At the r2SCAN shifted to the HSE06 gap level, BiIrS (Pca2<sub>1</sub>, #29) shows a calculated onset above band gap of 0.45 eV, an onset of direct absorption at 10 per μm of 1.82 eV, a direct absorption at 589 nm of 24 per μm and an efficiency of an ideal solar cell 0.5 μm thick by direct absorption of 19.5 %.
At the r2SCAN+rVV10 shifted to the HSE06 gap level, RaSrMgP2 (Cmc21) shows a calculated onset above band gap of 0.31 eV, an onset of direct absorption at 10 per μm of 2.60 eV, a direct absorption at 589 nm of 2.2 per μm and an efficiency of an ideal solar cell 0.5 μm thick by direct absorption of 20.2 %.
At the r2SCAN+rVV10 shifted to the HSE06 gap level, Cu<sub>2</sub>CdI<sub>3</sub>Br (Cm, #8) shows a calculated onset above band gap of 0.06 eV, an onset of direct absorption at 10 per μm of 3.56 eV, a direct absorption at 589 nm of 0.00 per μm and an efficiency of an ideal solar cell 0.5 μm thick by direct absorption of 12.9 %.
According to r2SCAN shifted to the HSE06 gap, LaHoS<sub>3</sub> (P2<sub>1</sub>/m, #11) (remark: 4f levels left out) has a calculated onset above band gap of 0.93 eV, an onset of direct absorption at 10 per μm of 3.42 eV, a direct absorption at 589 nm of 0.26 per μm and an efficiency of an ideal solar cell 0.5 μm thick by direct absorption of 9.9 %.
According to r2SCAN+rVV10 shifted to the HSE06 gap, SrBiSe<sub>3</sub> (P2<sub>1</sub>2<sub>1</sub>2<sub>1</sub>, #19) has a calculated onset above band gap of 0.22 eV, an onset of direct absorption at 10 per μm of 1.84 eV, a direct absorption at 589 nm of 28 per μm and an efficiency of an ideal solar cell 0.5 μm thick by direct absorption of 25.3 %.
At the r2SCAN+rVV10 shifted to the HSE06 gap level, ZrSnSeS3 (Pmn21) shows a calculated onset above band gap of 0.72 eV, an onset of direct absorption at 10 per μm of 2.08 eV, a direct absorption at 589 nm of 10 per μm and an efficiency of an ideal solar cell 0.5 μm thick by direct absorption of 13.5 %.
According to r2SCAN+rVV10 shifted to the HSE06 gap, MgTe<sub>2</sub> (Pnnm, #58) has a calculated onset above band gap of 0.42 eV, an onset of direct absorption at 10 per μm of 2.28 eV, a direct absorption at 589 nm of 3.5 per μm and an efficiency of an ideal solar cell 0.5 μm thick by direct absorption of 24.5 %.
At the r2SCAN shifted to the HSE06 gap level, CuGa<sub>2</sub>AsSe<sub>2</sub> (Cmc2<sub>1</sub>, #36) shows a calculated onset above band gap of 0.06 eV, an onset of direct absorption at 10 per μm of 1.81 eV, a direct absorption at 589 nm of 19 per μm and an efficiency of an ideal solar cell 0.5 μm thick by direct absorption of 26.7 %.
According to r2SCAN+rVV10 shifted to the HSE06 gap, Li<sub>2</sub>ThSb<sub>2</sub> (P-3m1, #164) has a calculated onset above band gap of 0.58 eV, an onset of direct absorption at 10 per μm of 1.51 eV, a direct absorption at 589 nm of 48 per μm and an efficiency of an ideal solar cell 0.5 μm thick by direct absorption of 15.6 %.
At the r2SCAN shifted to the HSE06 gap level, Cs<sub>2</sub>HgF<sub>6</sub> (P6<sub>3</sub>mc, #186) shows a calculated onset above band gap of 0.04 eV, an onset of direct absorption at 10 per μm of 3.56 eV, a direct absorption at 589 nm of 0.00 per μm and an efficiency of an ideal solar cell 0.5 μm thick by direct absorption of 4.0 %.
At the r2SCAN shifted to the HSE06 gap level, Ba<sub>2</sub>Pb<sub>2</sub>Cu<sub>2</sub>TaO<sub>8</sub>Cl (P4/mmm, #123) shows a calculated onset above band gap of 0.07 eV, an onset of direct absorption at 10 per μm of 3.01 eV, a direct absorption at 589 nm of 0.00 per μm and an efficiency of an ideal solar cell 0.5 μm thick by direct absorption of 10.2 %.
According to r2SCAN+U shifted to the HSE06 gap, SnVF<sub>4</sub> (Cmmm, #65) has a calculated onset above band gap of 0.39 eV, an onset of direct absorption at 10 per μm of 4.06 eV, a direct absorption at 589 nm of 0.00 per μm and an efficiency of an ideal solar cell 0.5 μm thick by direct absorption of 11.7 %.
At the r2SCAN shifted to the HSE06 gap level, LaRhF7 (P21/c) shows a calculated onset above band gap of 0.00 eV, an onset of direct absorption at 10 per μm of 2.43 eV, a direct absorption at 589 nm of 0.00 per μm and an efficiency of an ideal solar cell 0.5 μm thick by direct absorption of 7.6 %.
According to r2SCAN+rVV10 shifted to the HSE06 gap, Cs<sub>5</sub>As<sub>2</sub>Br<sub>2</sub> (Cmce, #64) has a calculated onset above band gap of 0.55 eV, an onset of direct absorption at 10 per μm of 1.30 eV, a direct absorption at 589 nm of 0.18 per μm and an efficiency of an ideal solar cell 0.5 μm thick by direct absorption of 8.2 %.
According to r2SCAN+rVV10 shifted to the HSE06 gap, BaAu<sub>2</sub>GeSe<sub>2</sub>S<sub>2</sub> (C2, #5) has a calculated onset above band gap of 1.03 eV, an onset of direct absorption at 10 per μm of 2.95 eV, a direct absorption at 589 nm of 0.44 per μm and an efficiency of an ideal solar cell 0.5 μm thick by direct absorption of 13.6 %.
According to r2SCAN+rVV10 shifted to the HSE06 gap, BaAlSbSe<sub>4</sub> (P2<sub>1</sub>/m, #11) has a calculated onset above band gap of 0.18 eV, an onset of direct absorption at 10 per μm of 2.83 eV, a direct absorption at 589 nm of 0.00 per μm and an efficiency of an ideal solar cell 0.5 μm thick by direct absorption of 10.4 %.
According to r2SCAN shifted to the HSE06 gap with spin–orbit coupling, Ca<sub>4</sub>BiPO (I4mm, #107) has a calculated onset above band gap of 0.17 eV, an onset of direct absorption at 10 per μm of 2.55 eV, a direct absorption at 589 nm of 5.0 per μm and an efficiency of an ideal solar cell 0.5 μm thick by direct absorption of 26.3 %.
At the r2SCAN+rVV10 shifted to the HSE06 gap level, Sr<sub>2</sub>YGaTe<sub>5</sub> (Cmc2<sub>1</sub>, #36) shows a calculated onset above band gap of 0.09 eV, an onset of direct absorption at 10 per μm of 2.72 eV, a direct absorption at 589 nm of 4.3 per μm and an efficiency of an ideal solar cell 0.5 μm thick by direct absorption of 29.2 %.
According to r2SCAN+rVV10 shifted to the HSE06 gap, C<sub>14</sub>H<sub>8</sub>N<sub>4</sub>S<sub>2</sub> (P2<sub>1</sub>/c, #14) has a calculated onset above band gap of 0.01 eV, an onset of direct absorption at 10 per μm of 2.35 eV, a direct absorption at 589 nm of 0.00 per μm and an efficiency of an ideal solar cell 0.5 μm thick by direct absorption of 16.1 %.
At the r2SCAN shifted to the HSE06 gap level, Ac<sub>4</sub>TiO<sub>4</sub>Se<sub>4</sub> (C2/m, #12) shows a calculated onset above band gap of 0.05 eV, an onset of direct absorption at 10 per μm of 2.25 eV, a direct absorption at 589 nm of 2.1 per μm and an efficiency of an ideal solar cell 0.5 μm thick by direct absorption of 27.7 %.
According to r2SCAN shifted to the HSE06 gap, YCuSe<sub>2</sub> (Pnma, #62) has a calculated onset above band gap of 0.33 eV, an onset of direct absorption at 10 per μm of 2.87 eV, a direct absorption at 589 nm of 0.00 per μm and an efficiency of an ideal solar cell 0.5 μm thick by direct absorption of 10.3 %.
At the r2SCAN+rVV10 shifted to the HSE06 gap level, Ca<sub>2</sub>LaAgTe<sub>4</sub> (P2/m, #10) shows a calculated onset above band gap of 1.06 eV, an onset of direct absorption at 10 per μm of 2.72 eV, a direct absorption at 589 nm of 0.46 per μm and an efficiency of an ideal solar cell 0.5 μm thick by direct absorption of 11.0 %.
According to r2SCAN shifted to the HSE06 gap, CuInZrS<sub>3</sub> (P2<sub>1</sub>/m, #11) has a calculated onset above band gap of 0.46 eV, an onset of direct absorption at 10 per μm of 2.60 eV, a direct absorption at 589 nm of 4.6 per μm and an efficiency of an ideal solar cell 0.5 μm thick by direct absorption of 19.7 %.
At the r2SCAN+rVV10 shifted to the HSE06 gap level, Na<sub>8</sub>Bi<sub>2</sub>Se (Immm, #71) shows a calculated onset above band gap of 0.34 eV, an onset of direct absorption at 10 per μm of 1.96 eV, a direct absorption at 589 nm of 13 per μm and an efficiency of an ideal solar cell 0.5 μm thick by direct absorption of 4.3 %.